Calculated properties

the yttrium scandium sulfide YSc5S6 [C2/m] was studied in r2SCAN+SOC, where its formation enthalpy equals -2.2 eV/atom.
Within OFR2, a neutral germanium-site vacancy (next to 4 Sn) in SnGe3Si [P1] (30 atoms per supercell, pure elements as reference) (remark: doubtful: it includes the strain energy of another functional's geometry) is found to have a formation enthalpy of 1.1 eV.